Calculated properties

Li4C2PN3 (Amm2) by HSE06@PBE => calculated smallest direct gap 2.966 eV